According to r²SCAN, the (100) face of RuCoNiAl in I-4m2, No. 119 (5.4 Å film) (remark: doubtful) has a work function Φ of 4.56 eV. According to r²SCAN, the (100) surface of Sr2O5I in C2 (4.5 Å film) has a work function Φ of 2.85 eV. According to HSE06, a thin (110)-oriented layer of Sc2CuS (about 10 Å thick (on the ordered crystal's own axes)) has a work function Φ of 2.98 eV. According to HSE06, the (110) face of Ba2Cd in I4/mmm, No. 139 (17.8 Å film) has a work function Φ of 2.51 eV. According to r²SCAN, the (110) face of MgHfPtPd in F-43m, No. 216 (6.8 Å film) has a work function Φ of 4.14 eV. According to r²SCAN, the (100) face of YRhNiB2C in I-4m2, No. 119 (5.4 Å film) has a work function Φ of 4.08 eV. At the BEEF-vdW level, In incorporated on the Bi sublattice (InBi) in a sheet of Pd5BiSe2 (1 in 4) shows a work function Φ of 5.02 eV. At the r2SCAN+SOC level, the (001) surface of ScIrGa2 in P21/m (9.6 Å film) shows a work function Φ of 3.42 eV.